Relaxed structures from a DFT study of Co on Ir's site at the 1/2⟨110⟩ 60° dislocation in Ir (Fm-3m)

They can include metastable forms and reference structures, such as a clean host or a free molecule. Learned potentials proposed many of the starting structures, and made any amorphous part.

The defect in the dipole's cell (CoIr629, net moment 0.9 μB), relaxed in PBEsol with the first 423 atoms held:
630
Lattice="41.2196 0 -0.6772 1.2199 26.5685 0.7014 0 0 8.1259" pbc="T T T"
Ir 29.19 1.041 -0.292
Ir 24.336 1.26 -0.314
Ir 35.643 3.057 -0.193
Ir 30.854 3.17 -0.224
Ir 26.027 3.374 -0.24
Ir 32.51 5.323 -0.163
Ir 27.737 5.492 -0.171
Ir 22.82 5.698 -0.175
Ir 40.429 3.069 -0.131
Ir 37.247 5.254 -0.142
Ir 34.148 7.5 -0.118
Ir 38.822 7.468 -0.115
Ir 29.502 7.641 -0.119
Ir 24.94 7.872 -0.109
Ir 20.484 8.04 -0.073
Ir 26.536 10.019 -0.053
Ir 16.011 7.983 0.024
Ir 21.998 10.23 -0.01
Ir 28.119 12.183 -0.007
Ir 23.564 12.403 0.025
Ir 17.475 10.246 0.074
Ir 19.005 12.484 0.07
Ir 25.146 14.57 0.064
Ir 15.953 14.682 0.139
Ir 20.551 14.695 0.09
Ir 22.118 16.889 0.12
Ir 12.946 10.178 0.213
Ir 14.444 12.432 0.158
Ir 11.351 14.57 0.23
Ir 23.715 19.074 0.159
Ir 25.382 21.24 0.206
Ir 11.497 7.925 0.259
Ir 9.859 12.287 0.304
Ir 27.056 23.379 0.269
Ir 28.732 25.497 0.338
Ir 23.893 25.694 0.313
Ir 8.376 9.992 0.387
Ir 5.27 12.09 0.448
Ir 6.76 14.384 0.36
Ir 2.274 7.549 0.544
Ir 6.922 7.704 0.468
Ir 3.773 9.811 0.503
Ir 2.463 0.949 0.604
Ir 3.997 3.19 0.607
Ir 0.762 5.301 0.563
Ir 5.506 5.436 0.586
Ir 7.292 1.122 0.678
Ir 8.803 3.365 0.669
Ir 10.305 5.602 0.677
Ir 12.145 1.304 0.775
Ir 17.028 1.386 0.948
Ir 13.699 3.519 0.879
Ir 21.9 1.357 1.022
Ir 18.641 3.585 1.041
Ir 26.766 1.15 1.052
Ir 33.252 3.097 1.143
Ir 28.447 3.265 1.122
Ir 23.597 3.489 1.104
Ir 15.245 5.711 1.092
Ir 38.034 3.048 1.187
Ir 34.88 5.274 1.2
Ir 39.614 5.263 1.228
Ir 30.131 5.398 1.186
Ir 25.317 5.599 1.183
Ir 20.22 5.746 1.175
Ir 36.484 7.469 1.239
Ir 41.159 7.496 1.235
Ir 31.819 7.558 1.235
Ir 27.206 7.746 1.238
Ir 18.258 8.008 1.315
Ir 22.705 7.995 1.259
Ir 28.818 9.905 1.289
Ir 24.265 10.141 1.319
Ir 19.733 10.259 1.379
Ir 25.842 12.299 1.363
Ir 21.284 12.469 1.398
Ir 22.851 14.649 1.43
Ir 6.988 25.452 1.382
Ir 13.752 7.978 1.495
Ir 15.216 10.219 1.49
Ir 16.726 12.467 1.462
Ir 13.652 14.636 1.533
Ir 18.251 14.704 1.465
Ir 24.428 16.827 1.468
Ir 15.171 16.891 1.512
Ir 19.802 16.921 1.481
Ir 12.038 19.034 1.535
Ir 26.037 19 1.513
Ir 16.707 19.131 1.51
Ir 21.382 19.122 1.511
Ir 8.789 21.141 1.481
Ir 13.537 21.285 1.504
Ir 18.272 21.353 1.531
Ir 10.291 23.387 1.456
Ir 15.081 23.522 1.514
Ir 11.82 25.629 1.454
Ir 12.154 12.372 1.579
Ir 9.054 14.484 1.645
Ir 10.546 16.768 1.584
Ir 7.398 18.868 1.626
Ir 23.007 21.306 1.554
Ir 24.653 23.467 1.613
Ir 19.867 23.557 1.579
Ir 16.652 25.742 1.564
Ir 21.483 25.749 1.647
Ir 9.222 7.81 1.74
Ir 10.664 10.097 1.656
Ir 7.565 12.187 1.735
Ir 26.309 25.604 1.682
Ir 6.079 9.893 1.807
Ir 1.602 3.119 1.934
Ir 3.131 5.362 1.928
Ir 4.603 7.618 1.871
Ir 4.875 1.031 1.997
Ir 6.399 3.274 1.99
Ir 7.892 5.521 1.958
Ir 9.719 1.218 2.072
Ir 11.224 3.461 2.081
Ir 14.583 1.353 2.225
Ir 19.468 1.397 2.347
Ir 16.165 3.555 2.34
Ir 12.782 5.647 2.277
Ir 29.19 1.041 2.416
Ir 24.336 1.26 2.395
Ir 21.138 3.581 2.435
Ir 35.643 3.057 2.515
Ir 30.854 3.17 2.485
Ir 26.027 3.374 2.469
Ir 32.51 5.323 2.546
Ir 27.737 5.492 2.538
Ir 17.706 5.741 2.507
Ir 22.82 5.698 2.534
Ir 40.429 3.069 2.577
Ir 37.247 5.254 2.567
Ir 34.148 7.5 2.59
Ir 38.822 7.468 2.594
Ir 29.502 7.641 2.589
Ir 24.94 7.872 2.6
Ir 20.484 8.04 2.636
Ir 16.011 7.983 2.732
Ir 26.536 10.019 2.656
Ir 21.998 10.23 2.698
Ir 28.119 12.183 2.702
Ir 23.564 12.403 2.733
Ir 4.559 25.355 2.693
Ir 17.475 10.246 2.783
Ir 19.005 12.484 2.778
Ir 25.146 14.57 2.772
Ir 15.953 14.682 2.848
Ir 20.551 14.695 2.799
Ir 17.486 16.921 2.847
Ir 22.118 16.889 2.828
Ir 11.166 21.22 2.848
Ir 7.888 23.301 2.78
Ir 12.688 23.464 2.837
Ir 9.407 25.544 2.772
Ir 12.946 10.178 2.922
Ir 14.444 12.432 2.867
Ir 11.351 14.57 2.938
Ir 12.857 16.839 2.896
Ir 9.711 18.96 2.923
Ir 14.371 19.093 2.871
Ir 19.045 19.142 2.863
Ir 23.715 19.074 2.867
Ir 25.382 21.24 2.915
Ir 15.905 21.333 2.87
Ir 20.639 21.343 2.898
Ir 17.475 23.554 2.904
Ir 14.233 25.7 2.857
Ir 11.497 7.925 2.968
Ir 9.859 12.287 3.013
Ir 8.244 16.68 2.993
Ir 27.056 23.379 2.977
Ir 22.258 23.529 2.953
Ir 28.732 25.497 3.046
Ir 23.893 25.694 3.022
Ir 19.07 25.762 2.969
Ir 8.376 9.992 3.096
Ir 6.76 14.384 3.069
Ir 6.922 7.704 3.177
Ir 3.773 9.811 3.212
Ir 5.27 12.09 3.156
Ir 2.463 0.949 3.312
Ir 3.997 3.19 3.316
Ir 0.762 5.301 3.272
Ir 5.506 5.436 3.295
Ir 2.274 7.549 3.253
Ir 7.292 1.122 3.386
Ir 8.803 3.365 3.377
Ir 10.305 5.602 3.386
Ir 12.145 1.304 3.484
Ir 13.699 3.519 3.587
Ir 17.028 1.386 3.657
Ir 21.9 1.357 3.731
Ir 18.641 3.585 3.749
Ir 26.766 1.15 3.761
Ir 28.447 3.265 3.831
Ir 23.597 3.489 3.813
Ir 15.245 5.711 3.801
Ir 38.034 3.048 3.895
Ir 33.252 3.097 3.852
Ir 34.88 5.274 3.908
Ir 39.614 5.263 3.937
Ir 30.131 5.398 3.894
Ir 25.317 5.599 3.892
Ir 20.22 5.746 3.883
Ir 36.484 7.469 3.947
Ir 41.159 7.496 3.944
Ir 31.819 7.558 3.943
Ir 27.206 7.746 3.947
Ir 18.258 8.008 4.023
Ir 22.705 7.995 3.968
Ir 28.818 9.905 3.998
Ir 24.265 10.141 4.028
Ir 19.733 10.259 4.088
Ir 25.842 12.299 4.071
Ir 21.284 12.469 4.106
Ir 22.851 14.649 4.139
Ir 6.988 25.452 4.091
Ir 13.752 7.978 4.203
Ir 15.216 10.219 4.199
Ir 16.726 12.467 4.17
Ir 13.652 14.636 4.241
Ir 18.251 14.704 4.174
Ir 24.428 16.827 4.177
Ir 15.171 16.891 4.221
Ir 19.802 16.921 4.19
Ir 12.038 19.034 4.244
Ir 26.037 19 4.222
Ir 16.707 19.132 4.218
Ir 21.382 19.122 4.219
Ir 8.789 21.141 4.19
Ir 13.537 21.285 4.213
Ir 18.272 21.353 4.239
Ir 10.291 23.387 4.164
Ir 15.081 23.522 4.222
Ir 11.82 25.629 4.163
Ir 12.154 12.372 4.288
Ir 10.546 16.768 4.292
Ir 7.398 18.868 4.335
Ir 23.007 21.306 4.263
Ir 24.653 23.467 4.322
Ir 19.867 23.557 4.287
Ir 16.652 25.742 4.273
Ir 9.222 7.81 4.449
Ir 10.664 10.097 4.365
Ir 7.565 12.187 4.444
Ir 9.054 14.484 4.353
Ir 26.309 25.604 4.39
Ir 21.483 25.749 4.355
Ir 6.079 9.893 4.516
Ir 1.602 3.119 4.642
Ir 3.131 5.362 4.637
Ir 4.603 7.618 4.579
Ir 4.875 1.031 4.705
Ir 6.399 3.274 4.699
Ir 7.892 5.521 4.667
Ir 9.719 1.218 4.78
Ir 11.224 3.461 4.79
Ir 14.583 1.353 4.933
Ir 16.165 3.555 5.048
Ir 12.782 5.647 4.985
Ir 29.19 1.041 5.125
Ir 24.336 1.26 5.103
Ir 19.468 1.397 5.056
Ir 21.138 3.581 5.144
Ir 35.643 3.057 5.224
Ir 30.854 3.17 5.194
Ir 26.027 3.374 5.178
Ir 27.737 5.492 5.246
Ir 17.706 5.741 5.216
Ir 22.82 5.698 5.243
Ir 40.429 3.069 5.286
Ir 32.51 5.323 5.254
Ir 37.247 5.254 5.275
Ir 34.148 7.5 5.299
Ir 38.822 7.468 5.302
Ir 29.502 7.641 5.298
Ir 24.94 7.872 5.308
Ir 20.484 8.04 5.344
Ir 16.011 7.983 5.441
Ir 26.536 10.019 5.365
Ir 21.998 10.23 5.407
Ir 28.119 12.183 5.411
Ir 23.564 12.403 5.442
Ir 4.559 25.355 5.402
Ir 17.475 10.246 5.492
Ir 19.005 12.484 5.487
Ir 25.146 14.57 5.481
Ir 20.551 14.695 5.508
Ir 22.118 16.889 5.537
Ir 7.888 23.301 5.489
Ir 12.688 23.464 5.546
Ir 9.407 25.544 5.481
Ir 12.946 10.178 5.63
Ir 14.444 12.432 5.576
Ir 11.351 14.57 5.647
Ir 15.953 14.682 5.556
Ir 12.857 16.839 5.605
Ir 17.486 16.921 5.556
Ir 9.711 18.96 5.631
Ir 14.371 19.093 5.58
Ir 19.045 19.142 5.572
Ir 23.715 19.074 5.576
Ir 11.166 21.22 5.557
Ir 25.382 21.24 5.623
Ir 15.905 21.333 5.579
Ir 20.639 21.343 5.607
Ir 17.475 23.554 5.613
Ir 14.233 25.7 5.565
Ir 11.497 7.925 5.676
Ir 9.859 12.287 5.722
Ir 8.244 16.68 5.702
Ir 27.056 23.379 5.686
Ir 22.258 23.529 5.662
Ir 23.893 25.694 5.73
Ir 19.07 25.762 5.678
Ir 8.376 9.992 5.804
Ir 6.76 14.384 5.778
Ir 28.732 25.497 5.755
Ir 6.922 7.704 5.885
Ir 3.773 9.811 5.921
Ir 5.27 12.09 5.865
Ir 2.463 0.949 6.021
Ir 3.997 3.19 6.024
Ir 0.762 5.301 5.981
Ir 5.506 5.436 6.003
Ir 2.274 7.549 5.961
Ir 7.292 1.122 6.095
Ir 8.803 3.365 6.086
Ir 10.305 5.602 6.094
Ir 12.145 1.304 6.192
Ir 13.699 3.519 6.296
Ir 17.028 1.386 6.366
Ir 21.9 1.357 6.439
Ir 26.766 1.15 6.47
Ir 28.447 3.265 6.539
Ir 23.597 3.489 6.521
Ir 18.641 3.585 6.458
Ir 15.245 5.711 6.509
Ir 38.034 3.048 6.604
Ir 33.252 3.097 6.561
Ir 34.88 5.274 6.617
Ir 39.614 5.263 6.645
Ir 30.131 5.398 6.603
Ir 25.317 5.599 6.6
Ir 20.22 5.746 6.592
Ir 36.484 7.469 6.656
Ir 41.159 7.496 6.652
Ir 31.819 7.558 6.652
Ir 27.206 7.746 6.655
Ir 18.258 8.008 6.732
Ir 22.705 7.995 6.677
Ir 28.818 9.905 6.707
Ir 24.265 10.141 6.737
Ir 19.733 10.259 6.796
Ir 25.842 12.299 6.78
Ir 21.284 12.469 6.815
Ir 22.851 14.649 6.848
Ir 6.988 25.452 6.799
Ir 13.752 7.978 6.912
Ir 15.216 10.219 6.908
Ir 16.726 12.467 6.879
Ir 18.251 14.704 6.882
Ir 24.428 16.827 6.886
Ir 15.171 16.891 6.929
Ir 19.802 16.921 6.899
Ir 26.037 19 6.931
Ir 16.707 19.132 6.927
Ir 21.382 19.122 6.928
Ir 8.789 21.141 6.899
Ir 13.537 21.285 6.922
Ir 18.272 21.353 6.948
Ir 10.291 23.387 6.873
Ir 15.081 23.522 6.931
Ir 11.82 25.629 6.871
Ir 12.154 12.372 6.997
Ir 13.652 14.636 6.95
Ir 10.546 16.768 7.001
Ir 7.398 18.868 7.043
Ir 12.038 19.034 6.952
Ir 23.007 21.306 6.971
Ir 24.653 23.467 7.03
Ir 19.867 23.557 6.996
Ir 16.652 25.742 6.982
Ir 10.664 10.097 7.074
Ir 9.054 14.484 7.062
Ir 26.309 25.604 7.099
Ir 21.483 25.749 7.064
Ir 9.222 7.81 7.158
Ir 6.079 9.893 7.224
Ir 7.565 12.187 7.153
Ir 3.131 5.362 7.346
Ir 4.603 7.618 7.288
Ir 4.875 1.031 7.414
Ir 1.602 3.119 7.351
Ir 6.399 3.274 7.407
Ir 7.892 5.521 7.376
Ir 9.719 1.218 7.489
Ir 11.224 3.461 7.498
Ir 14.583 1.353 7.642
Ir 12.782 5.647 7.694
Ir 19.468 1.397 7.765
Ir 16.165 3.555 7.757
Ir 21.138 3.581 7.852
Ir 17.706 5.741 7.925
Ir 4.559 25.355 8.11
Ir 7.888 23.301 8.198
Ir 9.407 25.544 8.19
Ir 12.857 16.839 8.313
Ir 17.486 16.921 8.265
Ir 9.711 18.96 8.34
Ir 14.371 19.093 8.289
Ir 19.045 19.142 8.28
Ir 11.166 21.22 8.266
Ir 15.905 21.333 8.287
Ir 20.639 21.343 8.316
Ir 12.688 23.464 8.254
Ir 17.475 23.554 8.321
Ir 14.233 25.7 8.274
Ir 8.244 16.68 8.411
Ir 22.258 23.529 8.371
Ir 19.07 25.762 8.387
Ir 34.021 0.871 -0.261
Ir 38.845 0.852 -0.192
Ir 35.734 9.693 -0.085
Ir 40.367 9.7 -0.111
Ir 31.114 9.811 -0.073
Ir 37.292 11.901 -0.064
Ir 38.824 14.131 -0.055
Ir 40.332 16.382 -0.077
Ir 41.792 18.628 -0.058
Ir 32.695 11.99 -0.032
Ir 34.271 14.16 0.002
Ir 29.713 14.356 0.037
Ir 35.839 16.348 0.027
Ir 31.3 16.519 0.082
Ir 26.731 16.742 0.108
Co 37.324 18.526 0.082
Ir 32.892 18.662 0.139
Ir 28.348 18.904 0.157
Ir 35.215 20.867 0.218
Ir 30.175 21.05 0.21
Ir 40.224 20.873 0.268
Ir 36.827 22.999 0.339
Ir 31.897 23.162 0.284
Ir 3.662 16.478 0.443
Ir 38.455 25.208 0.426
Ir 33.594 25.282 0.364
Ir 2.171 14.212 0.514
Ir 41.774 23.066 0.463
Ir 0.671 11.952 0.552
Ir 36.43 0.843 1.12
Ir 31.609 0.943 1.074
Ir 33.42 9.739 1.275
Ir 38.051 9.681 1.259
Ir 34.992 11.923 1.308
Ir 39.591 11.911 1.263
Ir 30.402 12.077 1.334
Ir 36.548 14.12 1.332
Ir 41.103 14.161 1.252
Ir 38.074 16.367 1.326
Ir 2.129 25.275 1.274
Ir 31.991 14.246 1.375
Ir 27.433 14.469 1.406
Ir 33.57 16.411 1.412
Ir 35.145 18.566 1.445
Ir 39.502 18.615 1.368
Ir 3.976 20.983 1.355
Ir 5.482 23.21 1.392
Ir 29.021 16.636 1.452
Ir 30.635 18.79 1.504
Ir 37.754 20.827 1.572
Ir 32.625 20.943 1.565
Ir 27.768 21.152 1.564
Ir 29.47 23.275 1.63
Ir 5.949 16.579 1.71
Ir 39.302 23.03 1.735
Ir 34.338 23.05 1.656
Ir 36.025 25.213 1.746
Ir 31.158 25.388 1.703
Ir 4.465 14.288 1.793
Ir 2.832 18.653 1.847
Ir 40.9 25.233 1.842
Ir 0.046 0.883 1.905
Ir 1.461 9.748 1.895
Ir 2.971 12.012 1.86
Ir 1.38 16.411 1.883
Ir 34.021 0.87 2.448
Ir 1.475 20.936 2.422
Ir 38.846 0.851 2.517
Ir 35.734 9.693 2.623
Ir 40.367 9.702 2.598
Ir 31.114 9.811 2.636
Ir 37.292 11.898 2.644
Ir 40.333 16.383 2.63
Ir 41.786 18.626 2.638
Ir 32.693 11.985 2.677
Ir 38.825 14.133 2.65
Ir 34.269 14.158 2.71
Ir 29.714 14.355 2.745
Ir 35.83 16.351 2.734
Ir 3.045 23.113 2.672
Ir 31.299 16.517 2.789
Ir 26.732 16.742 2.817
Ir 37.313 18.568 2.809
Ir 32.894 18.655 2.834
Ir 6.395 21.055 2.811
Ir 28.352 18.905 2.866
Ir 35.192 20.864 2.925
Ir 30.171 21.05 2.92
Ir 40.226 20.878 2.975
Ir 36.823 22.999 3.047
Ir 31.895 23.161 2.993
Ir 5.1 18.757 3.077
Ir 38.457 25.207 3.134
Ir 33.593 25.282 3.073
Ir 2.171 14.213 3.223
Ir 3.661 16.479 3.151
Ir 41.773 23.069 3.171
Ir 0.67 11.954 3.261
Ir 36.43 0.843 3.829
Ir 31.609 0.942 3.783
Ir 33.42 9.738 3.984
Ir 38.051 9.681 3.967
Ir 34.992 11.924 4.017
Ir 39.589 11.919 3.972
Ir 30.401 12.076 4.043
Ir 36.548 14.118 4.042
Ir 41.103 14.163 3.961
Ir 38.088 16.346 4.045
Ir 2.129 25.275 3.983
Ir 31.99 14.244 4.084
Ir 27.434 14.469 4.114
Ir 33.565 16.407 4.123
Ir 39.55 18.616 4.1
Ir 3.97 20.983 4.063
Ir 5.48 23.209 4.101
Ir 29.023 16.637 4.16
Ir 35.098 18.567 4.186
Ir 30.649 18.792 4.214
Ir 37.766 20.847 4.303
Ir 32.63 20.941 4.273
Ir 27.769 21.151 4.273
Ir 29.47 23.275 4.339
Ir 5.948 16.579 4.418
Ir 39.312 23.033 4.446
Ir 34.335 23.051 4.364
Ir 31.158 25.388 4.411
Ir 4.465 14.289 4.502
Ir 36.026 25.208 4.455
Ir 0.047 0.884 4.614
Ir 1.461 9.748 4.603
Ir 2.971 12.012 4.568
Ir 1.38 16.413 4.591
Ir 2.822 18.655 4.558
Ir 40.904 25.237 4.552
Ir 1.47 20.936 5.131
Ir 34.021 0.871 5.156
Ir 38.846 0.851 5.226
Ir 35.734 9.693 5.332
Ir 40.366 9.703 5.306
Ir 31.114 9.811 5.345
Ir 40.338 16.381 5.342
Ir 37.292 11.898 5.352
Ir 32.693 11.985 5.384
Ir 38.825 14.129 5.363
Ir 34.268 14.157 5.42
Ir 35.83 16.35 5.449
Ir 41.792 18.63 5.369
Ir 3.043 23.112 5.381
Ir 29.714 14.356 5.454
Ir 31.299 16.519 5.501
Ir 26.732 16.742 5.525
Ir 37.318 18.557 5.495
Ir 6.395 21.055 5.519
Ir 32.895 18.66 5.571
Ir 28.352 18.904 5.573
Ir 35.192 20.867 5.633
Ir 30.174 21.05 5.627
Ir 40.216 20.871 5.684
Ir 31.896 23.162 5.701
Ir 5.099 18.757 5.784
Ir 36.83 22.997 5.759
Ir 38.456 25.206 5.843
Ir 33.593 25.282 5.781
Ir 2.171 14.213 5.931
Ir 3.66 16.479 5.859
Ir 41.765 23.066 5.88
Ir 0.67 11.953 5.969
Ir 36.43 0.844 6.537
Ir 31.609 0.943 6.492
Ir 33.42 9.738 6.693
Ir 38.051 9.682 6.676
Ir 34.992 11.923 6.725
Ir 39.591 11.912 6.682
Ir 41.103 14.161 6.671
Ir 2.126 25.273 6.692
Ir 30.403 12.078 6.752
Ir 36.549 14.12 6.75
Ir 31.991 14.247 6.792
Ir 27.433 14.469 6.823
Ir 33.571 16.412 6.834
Ir 38.081 16.359 6.761
Ir 39.506 18.629 6.847
Ir 3.975 20.984 6.773
Ir 5.481 23.21 6.809
Ir 29.021 16.636 6.869
Ir 35.152 18.573 6.922
Ir 30.634 18.79 6.924
Ir 37.717 20.797 7.034
Ir 32.626 20.944 6.983
Ir 27.769 21.152 6.981
Ir 29.469 23.275 7.048
Ir 5.948 16.579 7.126
Ir 34.338 23.052 7.074
Ir 31.158 25.388 7.119
Ir 4.465 14.288 7.21
Ir 39.29 23.022 7.152
Ir 36.026 25.213 7.163
Ir 0.043 0.881 7.322
Ir 1.461 9.748 7.312
Ir 2.971 12.012 7.276
Ir 1.381 16.411 7.301
Ir 2.832 18.654 7.267
Ir 40.895 25.23 7.261
Ir 1.47 20.935 7.837
Ir 3.044 23.111 8.09
Ir 6.395 21.055 8.228
Ir 5.102 18.756 8.494
